Computed values

aqueous species Sn(OH)(H$_{2}$O)$_{3}$⁺, four-coordinate seesaw, total spin 0 by B3LYP-D4/C-PCM with 12 explicit outer waters → average tin–hydroxide bond distance 2.110 Å, ⟨r(Sn–OH2)⟩ 2.434 Å, mean count of donated hydrogen bonds to outer-sphere water 6, ⟨n$_{HB}$⟩ accepted from outer-shell waters 3